Task: estimate the r2SCAN result for the Bi7CoAl8(BO3)16 (100) surface (C2) (remark: perhaps lowered by a distortion).
Answer: surface energy 0.93 J/m2

Task: estimate the r2SCAN+rVV10 result for Hg2InBr (Cmcm).
Answer: energy of formation -0.35 eV/atom

Q: What does r2SCAN give for Pt2CuH2 (I4/mmm)?
A: The volume is 9.8 Å³/atom.

Q: What does r2SCAN give for Sc2Pt3Si5 (Ibam)?
A: The energy of formation is -0.87 eV/atom.

Task: estimate the the RPA on the rivals' mixture (on r2SCAN's orbitals) result for TiMoN2 (Pmmn).
Answer: energy above the rivals' mixture by the RPA 38 meV per atom

Task: estimate the r2SCAN+U result for a neutral O vacancy in ZnMnSi2O6 (P21/c) (O-rich).
Answer: defect formation energy 5.59 eV

Q: What does r2SCAN, against HSE06's band edges give for interstitial Ag in Bi12SnO20 (I23)?
A: The defect's donor level, below the conduction-band bottom is 0.75 eV, the defect's acceptor level, above the valence-band top is 2.76 eV and the defect's deepest level, from the nearer band edge is 0.75 eV.

Q: What does r2SCAN give for Cu3O2F2 (P21/c)?
A: The volume is 11.4 Å³/atom.

Q: What does r2SCAN give for Pd6Al5 (P-1) (spin-unpolarized)?
A: The calculated band gap is 0.00 eV.

Q: What does HSE06 give for a neutral O vacancy in ZrW2O8 (P213)?
A: The change of the net moment by a vacancy is 0.00 μB.

Q: What does derived from HSE06, and from the study of doping limits (r2SCAN, against HSE06's band edges) give for ZrSnO4 (Cmmm)?
A: The span between the two doping limits is 3.56 eV.

Task: estimate the r2SCAN+rVV10 result for langasite-type CNGS.
Answer: shear modulus 42 GPa and Young's modulus 113 GPa

Q: What does r2SCAN give for CuTaS3 (Pnma)?
A: The energy of formation is -0.92 eV/atom.

Q: What does r2SCAN+U+rVV10 give for the (100) surface of BiGaO4 (I41md)?
A: The ionization energy is 7.91 eV.

Q: What does r2SCAN give for the (10-2) surface of Rb2Sb4S7 (P21/c)?
A: The ionization energy is 4.48 eV.

Q: What does r2SCAN give for MnNiRhSn (F-43m)?
A: The energy of the cheapest swap of two unlike atoms is -0.28 eV.

Measurements on Zr3Si (P42/n) find a band gap of 0 eV (Ti3P type, a metal, no gap).
Q: What does PBEsol give for Zr3Si (P42/n) (compare: mixture)?
A: The band gap in PBEsol is 0.00 eV.

Q: What does r2SCAN give for NaRe2O6 (Fm-3m)?
A: The net moment is 0.00 μB/atom.

Q: What does r2SCAN+rVV10 give for K2GeBr4Cl2 (I4/mmm)?
A: The density is 3.52 g/cm³, the energy above competing phases is 31 meV/atom and the cohesive energy is 2.97 eV/atom.

Q: What does r2SCAN give for Y3Rh (Pnma)?
A: The net moment is 0.13 μB/atom.

Q: What does a learned potential, on slabs that it relaxed and DFT didn't give for MnPt4Zn3 (I4/mmm)?
A: The mean surface energy of the equilibrium shape, from slabs that a learned potential relaxed and DFT didn't is 1.98 J/m², the share of the equilibrium shape on its main form of face, from slabs that a learned potential relaxed and DFT didn't is 57.6 %, the flatness of the equilibrium shape, from slabs that a learned potential relaxed and DFT didn't is 1.06, the elongation of the equilibrium shape, from slabs that a learned potential relaxed and DFT didn't is 1 and the sphericity of the equilibrium shape, from slabs that a learned potential relaxed and DFT didn't is 0.94.

Task: estimate the HSE06 result for Ti4SnO10 (P-1).
Answer: calculated least direct gap 3.52 eV, calculated band gap with spin-orbit coupling 3.52 eV, density 4.87 g/cm³ and energy above competing phases 43 meV/atom

Task: estimate the r2SCAN result for calcite-type titanium borate (remark: the magnetic order is undecided).
Answer: largest atomic moment 0.74 μB, magnetisation 0.25 T and lead of parallel spins over the best other order 0.0 meV per magnetic atom

Q: What does r2SCAN give for Cr5Al2C3 (R-3m)?
A: The density is 5.36 g/cm³, the energy above competing phases is 18 meV/atom, the cohesive energy is 4.83 eV/atom and the states at Fermi level is 0.49 per eV per atom.

Task: estimate the r2SCAN result for NaNbO2 (P63/mmc).
Answer: bulk modulus 163 GPa

Task: estimate the r2SCAN+rVV10 result for PdSnS (P213).
Answer: shear modulus 51 GPa and Young's modulus 133 GPa

Task: estimate the r2SCAN, for its lowest face result for TiMn2B4 (Immm).
Answer: surface energy 2.20 J/m² and work function 3.70 eV

Task: estimate the r2SCAN, against HSE06's band edges result for Rb on Sr's site in Sr12Al14O33 (I-4).
Answer: defect's acceptor level, above the valence-band top 1.28 eV, defect's deepest level, from the nearer band edge 1.28 eV, peak of the defect's emission 0.24 eV and defect's classical barrier to capture 0.01 eV

Q: What does r2SCAN+rVV10 give for Mn5B6 (Cmmm)?
A: The volume is 8.2 Å³/atom.

Task: estimate the r2SCAN result for MnRhSi (Pnma).
Answer: bulk modulus 156 GPa

Task: estimate the the study of a defect (r2SCAN+rVV10, along one configuration coordinate) result for Pt on the Cu site (Pt_{Cu}) in CuGaTeSe (I212121).
Answer: width of the defect's emission band at half its height, at 300 K 0.16 eV

Q: What does r2SCAN+U give for CaFeP2O7 (P-1)?
A: The net moment is 0.00 μB/atom.